Simulation summary

Ga at the Σ11 (332)[1-10] STGB in bcc Mo, substituting on the most compressed Mo site, one solute atom per 0.93 nm² by r2SCAN meta-GGA (remark: this method missed its lab check) → segregation energy from a substitutional site in bulk Mo (negative if bound) 0.25 eV